LDA+U predicts that Li2TiN2 (space group P-3m1) (+2.4% uniaxial strain along [1-100], other dimensions held) has a static permittivity of 55.2.